Crystal	Symmetry	Theory	Incompressibility [GPa]
Ca$_5$Pd$_2$Bi	I4/mcm	DFT-r2SCAN	38